AlIn4N4As [Imm2]
functional: rev-vdW-DF2
energy of formation: -0.2 eV/atom